Calculated properties

Task: estimate the LDA result for K2LiAgTiS4 [P1, No. 1].
Answer: ΔE_mix vs. P1 K2Ag2TiS4 and P1 K2Li2TiS4 2.403 meV atom⁻¹

Q: What does HSE06 give for K4Li3AgTi2S8 [P1] (remark: doubtful: it includes the strain energy of another functional's geometry)?
A: The ΔE_mix vs. P1 K2Ag2TiS4 and P1 K2Li2TiS4 is 2.320 meV atom⁻¹.